First-principles data

Q: What does r2SCAN meta-GGA give for Ag2GaBO4 (space group I-4, No. 82)?
A: The effective mass of electrons is 0.31 m_0.

Task: estimate the vdW-DF3-opt2 result for InGaAl4N6 (space group Cm, No. 8).
Answer: effective mass of electrons 0.24 m_0

Q: What does GGA-PBEsol give for CsBeBr2Cl (space group Cmc21)?
A: The effective mass of electrons is 0.37 m_0.

Q: What does GGA-PBEsol give for MgCdGe2As4 (space group I-4, No. 82) (remark: doubtful: the gap is so narrow that the bands may be inverted)?
A: The effective mass of electrons is 0.03 m_0.

Q: What does optPBE-vdW give for CaAs2O6 (space group C2/m, No. 12)?
A: The effective mass of electrons is 0.53 m_0.

Q: What does GGA-PBEsol give for BaCdTe2 (space group I-4m2, No. 119) (remark: doubtful)?
A: The effective mass of electrons is 0.33 m_0.

Q: What does MN15-L give for TiP2S6 (space group R3, No. 146)?
A: The effective mass of electrons is 1.63 m_0.

Task: estimate the DFT-LDA result for ScCu2GaO4 (space group P-3m1, No. 164).
Answer: effective mass of electrons 0.47 m_0

Q: What does r2SCAN+D3(BJ)-ATM give for RbMgSbBr6 (space group P312) (remark: doubtful)?
A: The effective mass of electrons is 1.12 m_0.

Task: estimate the r2SCAN meta-GGA result for Ra2SrHf2O7 (space group I4/mmm, No. 139).
Answer: effective mass of electrons 0.80 m_0

Q: What does GGA-PBEsol give for TlNO3 (space group R3m, No. 160)?
A: The effective mass of electrons is 1.68 m_0.

Task: estimate the DFT-LDA result for Ca2AlTaO6 (space group Fm-3m, No. 225).
Answer: effective mass of electrons 0.69 m_0

Task: estimate the optB86b-vdW result for TlRbBi2S4 (space group C2, No. 5).
Answer: effective mass of electrons 0.45 m_0

Q: What does LDA+U give for Zn3ScAlS6 (space group R3m, No. 160)?
A: The effective mass of electrons is 0.70 m_0.

Task: estimate the r2SCAN meta-GGA result for InAl2P2As (space group Cm, No. 8) (remark: doubtful).
Answer: effective mass of electrons 0.33 m_0

Q: What does r2SCAN meta-GGA give for CaPbMo2O8 (space group I-4, No. 82)?
A: The effective mass of electrons is 2.14 m_0.